First-principles data

the Bethe-Salpeter equation for an X-ray absorption spectrum (on r2SCAN's bands) predicts that Ruddlesden–Popper Sr3Ti2O7 in I4/mmm (remark: at one of O's 3 sites) has a Bethe–Salpeter O 1s photoabsorption cross section at the lowest-energy peak of 1.70 Mb.

the Bethe-Salpeter equation for an X-ray absorption spectrum (on r2SCAN's bands) predicts that ZrO2 in Pca21 has a Bethe–Salpeter O 1s photoabsorption cross section at the lowest-energy peak of 1.72 Mb.

the Bethe-Salpeter equation for an X-ray absorption spectrum (on r2SCAN's bands) gives the thorium tantalum oxide ThTa2O7 in Imma (remark: at one of O's 4 sites) a Bethe–Salpeter O 1s photoabsorption cross section at the lowest-energy peak of 1.83 Mb.

the Bethe-Salpeter equation for an X-ray absorption spectrum (on r2SCAN's bands) predicts that the sodium nickel oxide Na2NiO2 in Cmc21 (remark: at one of O's 2 sites) has a Bethe–Salpeter O 1s photoabsorption cross section at the lowest-energy peak of 2.20 Mb.

the Bethe-Salpeter equation for an X-ray absorption spectrum (on r2SCAN's bands) predicts that CdMoO2(PO4) in P21/c (element: O, site: O3) (remark: at one of O's 6 sites) has a Bethe–Salpeter O 1s photoabsorption cross section at the lowest-energy peak of 4.18 Mb.

the Bethe-Salpeter equation for an X-ray absorption spectrum (on r2SCAN's bands) predicts that SnGeO4 in I41md (remark: at one of O's 2 sites) has a Bethe–Salpeter O 1s photoabsorption cross section at the lowest-energy peak of 1.88 Mb.

the Bethe-Salpeter equation for an X-ray absorption spectrum (on r2SCAN's bands) predicts that the lanthanum cobalt gallium oxide La2CoGaO6 in R-3 has a Bethe–Salpeter O 1s photoabsorption cross section at the lowest-energy peak of 0.91 Mb.

the Bethe-Salpeter equation for an X-ray absorption spectrum (on r2SCAN's bands) gives Ba2MgSi2O7 in C2/c a Bethe–Salpeter O 1s photoabsorption cross section at the lowest-energy peak of 1.66 Mb.

the Bethe-Salpeter equation for an X-ray absorption spectrum (on r2SCAN's bands) predicts that scandium pyrosilicate in P21/c (remark: at one of O's 4 sites) has a Bethe–Salpeter O 1s photoabsorption cross section at the lowest-energy peak of 0.98 Mb.

the Bethe-Salpeter equation for an X-ray absorption spectrum (on r2SCAN's bands) gives the calcium niobium oxide Ca3Nb2O8 in C2/m (remark: at one of O's 3 sites) a Bethe–Salpeter O 1s photoabsorption cross section at the lowest-energy peak of 2.02 Mb.

the Bethe-Salpeter equation for an X-ray absorption spectrum (on r2SCAN's bands) predicts that orthorhombic LaYO3 in Pnma (remark: at one of O's 2 sites) has a Bethe–Salpeter O 1s photoabsorption cross section at the lowest-energy peak of 2.30 Mb.

the Bethe-Salpeter equation for an X-ray absorption spectrum (on r2SCAN's bands) gives CrVO4-type indium orthophosphate (remark: at one of O's 2 sites) a Bethe–Salpeter O 1s photoabsorption cross section at the lowest-energy peak of 2.47 Mb.

the Bethe-Salpeter equation for an X-ray absorption spectrum (on r2SCAN's bands) gives thortveitite-type In2Ge2O7 in C2/m (remark: at one of O's 3 sites) a Bethe–Salpeter O 1s photoabsorption cross section at the lowest-energy peak of 1.94 Mb.

the Bethe-Salpeter equation for an X-ray absorption spectrum (on r2SCAN's bands) predicts that Ba4Nd4Zn3PtO15 in P63mc (remark: at one of O's 4 sites) has a Bethe–Salpeter O 1s photoabsorption cross section at the lowest-energy peak of 1.54 Mb.

the Bethe-Salpeter equation for an X-ray absorption spectrum (on r2SCAN's bands) gives the rubidium barium oxide Rb2BaO2 in P21/c (remark: at one of O's 2 sites) a Bethe–Salpeter O 1s photoabsorption cross section at the lowest-energy peak of 1.48 Mb.

the Bethe-Salpeter equation for an X-ray absorption spectrum (on r2SCAN's bands) predicts that the rubidium sodium oxide RbNaO in P4/nmm has a Bethe–Salpeter O 1s photoabsorption cross section at the lowest-energy peak of 2.03 Mb.